Computed values

Crystal  Symmetry  System  Functional  Remark  Result
monoclinic Au4Y4SiGe3  Cm, no. 8  +2.4% (010) biaxial strain  DFT (PBEsol)  -  density of states within about 0.4 eV of the Fermi level 0.404 states/eV per atom; energy relative to the unstrained cell 10.82 meV/atom; mean in-plane stress, positive in tension 3.442 GPa
Zr2MnIr2ZnAl2  Fmm2  -  GAM  -  density of states within about 0.4 eV of the Fermi level 0.621 states/eV per atom
triclinic Al12NiCo  P-1, no. 2  uniaxial strain ∥ [001]: +2.4%  HSEsol  -  density of states within about 0.4 eV of the Fermi level 0.296 states/eV per atom
orthorhombic Al8Ni2Nb  Immm, no. 71  +1.5% (100) biaxial strain  hybrid DFT (HSE06)  -  density of states within about 0.4 eV of the Fermi level 0.240 states/eV per atom; energy relative to the unstrained cell 4.082 meV/atom; mean in-plane stress, positive in tension 2.917 GPa
tetragonal InAlPt6  P4/mmm, no. 123  P4/mmm site ordering, fraction of unlike pairs = 33%  optB88-vdW  -  density of states within about 0.4 eV of the Fermi level 0.631 states/eV per atom
monoclinic Sn3Ba4Ge9  Cm, no. 8  uniaxial strain ∥ [001]: +1.6%  HSE03  -  density of states within about 0.4 eV of the Fermi level 0.366 states/eV per atom
hexagonal Mo3SnS2Se6  P-6m2, no. 187  -  HSE06+D3(BJ)  -  density of states within about 0.4 eV of the Fermi level 0.134 states/eV per atom
triclinic ZrHf5Se8  P1, no. 1  uniaxial strain ∥ [001]: +0.5%  WC  -  density of states within about 0.4 eV of the Fermi level 0.508 states/eV per atom
monoclinic SbTeSe4  C2/c, no. 15  -  DFT-LDA  -  density of states within about 0.4 eV of the Fermi level 0.365 states/eV per atom
monoclinic Al4Cu2WNb  C2, no. 5  -  DFT (r2SCAN)  -  density of states within about 0.4 eV of the Fermi level 0.558 states/eV per atom
tetragonal AgHfF6  I4/mmm, no. 139  -  DFT (PBEsol)  -  density of states within about 0.4 eV of the Fermi level 0.517 states/eV per atom
cubic Co3Si  Pm-3m, no. 221  collinear AFM, moments changing sign from one (111) plane to the next  DFT (r2SCAN)  -  density of states within about 0.4 eV of the Fermi level 0.872 states/eV per atom; largest spin moment on one atom 1.450 μB; energy relative to the ferromagnetic start 56.14 meV per Co atom
monoclinic Al7Co2Nb2Ta  Cm, no. 8  -  SCAN  doubtful: the average over energy may be far from the value at the Fermi level itself, and can even change the other way  density of states within about 0.4 eV of the Fermi level 0.615 states/eV per atom
cubic Fe4CaSb12  Im-3, no. 204  NM calculation  SCAN  -  density of states within about 0.4 eV of the Fermi level 0.877 states/eV per atom
HfCoGe  Pnma  +1.5% uniaxial strain along [010], other dimensions held  BEEF-vdW  -  density of states within about 0.4 eV of the Fermi level 0.750 states/eV per atom; energy relative to the unstrained cell 2.631 meV/atom; uniaxial stress, positive in tension 3.606 GPa
trigonal Al2AuPd  P-3m1, no. 164  -  r2SCAN+rVV10  -  density of states within about 0.4 eV of the Fermi level 0.402 states/eV per atom
monoclinic PtIr3Ba2  Cm, no. 8  -  DFT (PBEsol)  -  density of states within about 0.4 eV of the Fermi level 0.909 states/eV per atom; energy relative to the R-3m order -1.732 meV/atom
rhombohedral IrBa4S6  R-3c, no. 167  -  DFT (PBEsol)  -  density of states within about 0.4 eV of the Fermi level 0.555 states/eV per atom
Zr5GaGe2  I4/mcm  -  DFT (PBEsol)  -  density of states within about 0.4 eV of the Fermi level 0.890 states/eV per atom
tetragonal La  I4/mmm, no. 139  -  N12  -  density of states within about 0.4 eV of the Fermi level 2.121 states/eV per atom; highest zone-centre vibration of the computed cell 121.0 cm⁻¹
trigonal Pt3NbS3Se5  P3m1, no. 156  -  vdW-DF3-opt2  -  density of states within about 0.4 eV of the Fermi level 0.318 states/eV per atom
Co6Li2CdSi3  Cmmm  on the lattice of Co6Zn2CdSi3  DFT (r2SCAN)  doubtful: the cells may be in different spin or electronic states, so their differences needn't come from the stated change  density of states within about 0.4 eV of the Fermi level 0.563 states/eV per atom
orthorhombic CrAsSiO  Pmmn, no. 59  UUDD spin arrangement  PBEsol+SOC  -  density of states within about 0.4 eV of the Fermi level 0.304 states/eV per atom; largest spin moment on one atom 3.331 μB; largest orbital moment on one atom, in size 0.019 μB; energy relative to the parallel start -56.92 meV per Cr atom
FeBiO4  I41/a  at 6 GPa  r2SCAN+rVV10  -  density of states within about 0.4 eV of the Fermi level 0.208 states/eV per atom; spin polarisation near the Fermi level 34.85 %; largest spin moment on one atom 2.768 μB
tetragonal Ga2ZnY3  P4/mmm, no. 123  -  DFT (PBEsol)  -  density of states within about 0.4 eV of the Fermi level 0.580 states/eV per atom
trigonal Mo3TiS2Se6  P3m1, no. 156  -  r2SCAN+rVV10  -  density of states within about 0.4 eV of the Fermi level 0.129 states/eV per atom
Mg3Y3Hg3TlIn2  Imm2  -  DFT (r2SCAN)  -  density of states within about 0.4 eV of the Fermi level 0.307 states/eV per atom
tetragonal NiIr2Cr  I-4m2, no. 119  -  DFT (PBEsol)  -  density of states within about 0.4 eV of the Fermi level 1.238 states/eV per atom; largest spin moment on one atom 1.499 μB
Ta2VPd9  P4/mmm  -  DFT (PBEsol)  -  density of states within about 0.4 eV of the Fermi level 0.892 states/eV per atom; spin polarisation near the Fermi level 49.97 %; largest spin moment on one atom 2.164 μB
tetragonal PtNi3Ta8  I4_122, no. 98  -  hybrid DFT (HSE06)  -  density of states within about 0.4 eV of the Fermi level 0.639 states/eV per atom
monoclinic W5Te8  C2/m, no. 12  uniaxial strain ∥ [001]: +1.5%  r2SCAN+rVV10  -  density of states within about 0.4 eV of the Fermi level 0.542 states/eV per atom
Nb4O5  P42/nmc  -0.8% biaxial strain in the (110) plane  DFT (r2SCAN)  -  density of states within about 0.4 eV of the Fermi level 0.281 states/eV per atom; energy relative to the unstrained cell 2.332 meV/atom; mean in-plane stress, positive in tension -3.745 GPa